First-principles data

Calculations on a C atom (in C5HF6O2, which has no bond to the surface; bonded to 3 F and C; one of 2 alike) of reacted hexafluoroacetylacetone (enol) (split into C5HF6O2 (with no bond to the surface) and H (on N)) on amorphous Si2N2O with 1.7 NH2, 3.4 OH and 3.4 NH per nm² (coverage 0.85 per nm²) with r²SCAN+rVV10 (remark: one small patch, and a learned potential made the glass; the surface is metastable, as it has a lower form; other products may be lower) yield a smallest bonded C–F distance of 1.34 Å, a max. C-F bond distance of 1.35 Å, a C–C bond length of 1.54 Å and a Δz above the uppermost heavy atom of the adsorbate-free surface of 2.0 Å.
With r²SCAN+rVV10, we obtain for a C atom (in C5HF6O2; bonded to 3 F and C; one of 2 alike) of reacted hexafluoroacetylacetone (enol) (split into C5HF6O2 (on Hf) and H (on O)) on amorphous HfO2 surface at a coverage of 6.7 OH per nm² (coverage 0.84 per nm²) (remark: one small patch, and a learned potential made the glass; other products may be lower) a smallest bonded C–F distance of 1.33 Å, a max. C-F bond distance of 1.35 Å, a C–C bond length of 1.55 Å and a Δz above the uppermost heavy atom of the adsorbate-free surface of 0.5 Å.
Calculations on a C atom (bonded to 3 F and C) of intact adsorbed CF3COOH on bare C54-TiSi2(001) (coverage 0.64 per nm²) with r²SCAN+rVV10 (remark: the thin slab distorts; the surface is metastable, as it has a lower form) yield a smallest bonded C–F distance of 1.34 Å, a max. C-F bond distance of 1.35 Å, a C–C bond length of 1.52 Å and a Δz above the uppermost heavy atom of the adsorbate-free surface of 3.0 Å.
Calculations on a C atom (bonded to 3 F and C; one of 2 alike) of intact adsorbed hexafluoroacetylacetone (enol) on Ru(0001) surface with a 1/4 ML p(2×2) oxygen adlayer in hcp hollow sites (coverage 0.99 per nm²) with r²SCAN+rVV10 yield a smallest bonded C–F distance of 1.33 Å, a max. C-F bond distance of 1.38 Å, a C–C bond length of 1.54 Å and a Δz above the uppermost heavy atom of the adsorbate-free surface of 1.8 Å.
Calculations on a C atom (in C5HF6O2; bonded to 3 F and C; one of 2 alike) of reacted hexafluoroacetylacetone (enol) (split into C5HF6O2 (on Mo) and H (on O)) on Mo(110)-(2×1)-O (θ = 1/2, 3-fold hollow sites) (coverage 0.89 per nm²) with r²SCAN+rVV10 (remark: other products may be lower) yield a smallest bonded C–F distance of 1.34 Å, a max. C-F bond distance of 1.35 Å, a C–C bond length of 1.50 Å and a Δz above the uppermost heavy atom of the adsorbate-free surface of 2.5 Å.
Calculations on a C atom (bonded to 3 F and C) of gaseous trifluoroacetic acid (CF3COOH) (isolated molecule) with r²SCAN+rVV10 yield a smallest bonded C–F distance of 1.33 Å, a max. C-F bond distance of 1.34 Å and a C–C bond length of 1.54 Å.